tetragonal calcium iridium iron germanide CaIrFeGe2 (space group I-4m2), Zn on the Fe site, 1 out of 5 | r2SCAN meta-GGA | N(E) within ~0.4 eV of EF 0.514 states/eV per atom | spin polarization near the Fermi level -7.90 % | total spin magnetic moment of the cell 10.94 μ_B | largest atomic spin magnetic moment 2.805 μ_B
hexagonal intermetallic YbAgBi (space group P63mc) | HSE12 (remark: doubtful) | N(E) within ~0.4 eV of EF 0.033 states/eV per atom
CsAgCl3 (space group I4/mmm) | r2SCAN+SOC (remark: doubtful) | N(E) within ~0.4 eV of EF 0.229 states/eV per atom
hexagonal intermetallic Y8Ni (space group P-62m), neutral Y self-interstitial, 27 atoms per supercell | HSE06 hybrid DFT | N(E) within ~0.4 eV of EF 0.907 states/eV per atom
Au (space group Im-3m), Be substituting for Au, 1 in 32 | r2SCAN-L | N(E) within ~0.4 eV of EF 0.290 states/eV per atom
triclinic calcium copper silicide CaCu11Si (space group P-1) | HISS | N(E) within ~0.4 eV of EF 0.219 states/eV per atom
pyrite iridium oxide, H on the O site, with 12.5% hydrogen | vdW-DF2 | N(E) within ~0.4 eV of EF 0.511 states/eV per atom
orthorhombic intermetallic RuIrCu2Al8 (space group C222), neutral Cu-site vacancy (next to 8 Al and 2 Ru), 36 atoms per supercell | r2SCAN+SOC | N(E) within ~0.4 eV of EF 0.358 states/eV per atom
hexagonal ordered Hf0.5Ti0.5As0.5P0.5 (space group P63mc), neutral Ti-site vacancy, 32 atoms per supercell | optB88-vdW | N(E) within ~0.4 eV of EF 0.439 states/eV per atom
orthorhombic tantalum titanium carbide TaTi3C4 (space group Cmmm) | DFT (PBEsol) | N(E) within ~0.4 eV of EF 0.246 states/eV per atom
cubic barium lanthanum aluminum oxide BaLaAl2O6 (space group Fm-3m) | HSE06 hybrid DFT | N(E) within ~0.4 eV of EF 0.560 states/eV per atom
Pd3Ni3Sn2 (space group Pmmm), neutral Ni-on-Pd antisite (next to 4 Ni, 4 Pd and 4 Sn), 32-atom cell | GAM | N(E) within ~0.4 eV of EF 0.846 states/eV per atom
PtPd5GeSi2 (space group Amm2) | HSE12s | N(E) within ~0.4 eV of EF 0.176 states/eV per atom
monoclinic calcium iridium boride Ca3Ir2B (space group C2/c) | DFT (PBEsol) | N(E) within ~0.4 eV of EF 0.454 states/eV per atom
orthorhombic barium palladium zinc germanide Ba2PdZn4Ge3 (space group C222), Ga on the Zn site (site 1 of 3), 1 out of 12 | r2SCAN meta-GGA | N(E) within ~0.4 eV of EF 0.248 states/eV per atom
Mg6CoSn2 (space group P-62m), Au substituting for Mg (13-fold site), 1 in 18 | r2SCAN+rVV10 | N(E) within ~0.4 eV of EF 0.392 states/eV per atom
tetragonal intermetallic Ca3Cu2 (space group P4/mbm), Sc on the Ca site (6-fold site), 1 out of 18 | DFT (PBEsol) | N(E) within ~0.4 eV of EF 0.709 states/eV per atom
hexagonal intermetallic W2Ir3Co3 (space group P-6m2), neutral W-site vacancy (site 1 of 2), 24 atoms per supercell | BEEF-vdW | N(E) within ~0.4 eV of EF 0.972 states/eV per atom | spin polarization near the Fermi level -4.55 % | total spin magnetic moment of the cell 3.713 μ_B | largest atomic spin magnetic moment 0.492 μ_B
Y3Pd4Ga4 (space group C2/m), neutral Pd vacancy (6-fold site), 33-atom cell | r2SCAN meta-GGA (remark: doubtful: the average over energy may be far from the value at the Fermi level itself, and can even change the other way) | N(E) within ~0.4 eV of EF 0.533 states/eV per atom
ScAg3Al2 (space group P63/mmc) | HISS | N(E) within ~0.4 eV of EF 0.334 states/eV per atom
monoclinic hafnium vanadium carbide Hf6VC7 (space group C2/m) | r2SCAN meta-GGA | N(E) within ~0.4 eV of EF 0.214 states/eV per atom
L12 Fe3Ge, Pt on the Ge site, 1 out of 8 | r2SCAN meta-GGA | N(E) within ~0.4 eV of EF 0.540 states/eV per atom | spin polarization near the Fermi level -19.42 % | total spin magnetic moment of the cell 61.4 μ_B | largest atomic spin magnetic moment 2.735 μ_B
triclinic Hf2PSSe (space group P1) | r2SCAN+D3(BJ) | N(E) within ~0.4 eV of EF 0.272 states/eV per atom | mixing enthalpy with respect to R-3m Hf2PSe2 and R-3m Hf2PS2 0.722 meV atom⁻¹
tetragonal iridium (Ir) (space group I4/mmm) | r2SCAN+SOC | N(E) within ~0.4 eV of EF 0.916 states/eV per atom
CaNi4AsP2 (space group P4/mmm), Sb substituting for P, 1 in 8 | r2SCAN meta-GGA | N(E) within ~0.4 eV of EF 0.554 states/eV per atom
tetragonal intermetallic Sr2Mg4Sn3Bi (space group P-4m2), neutral Mg-site vacancy (site 2 of 3), 30 atoms per supercell | r2SCAN+SOC (remark: doubtful) | N(E) within ~0.4 eV of EF 0.276 states/eV per atom
monoclinic MoS4Sn3Te4 (space group Cm), neutral Mo antisite on the Sn site (3-fold site), 24 atoms per supercell | DFT (PBEsol) | N(E) within ~0.4 eV of EF 0.491 states/eV per atom
La2Au3Ag (space group Fmmm) | SG4 | N(E) within ~0.4 eV of EF 0.738 states/eV per atom
rhombohedral zirconium molybdenum nitride Zr3Mo3N4 (space group R32), Ta on the Zr site, 1 out of 12 | DFT (PBEsol) | N(E) within ~0.4 eV of EF 0.522 states/eV per atom
hexagonal intermetallic Cu3Sn (space group P63/mmc), Hf on the Sn site, 1 out of 6 | HSE06 hybrid DFT | N(E) within ~0.4 eV of EF 0.246 states/eV per atom
tetragonal intermetallic Mg2WRh3 (space group P4/mmm) | HSE06 hybrid DFT | N(E) within ~0.4 eV of EF 0.447 states/eV per atom
monoclinic intermetallic Ca2Pd6Ga (space group C2/m) | HSE06 hybrid DFT | N(E) within ~0.4 eV of EF 0.255 states/eV per atom